rutile MnF2 [P42/mnm] by PBE+D3 (remark: D3 may have made this false; in its own antiferromagnetic order) → total magnetic moment per atom 0.0 μB/atom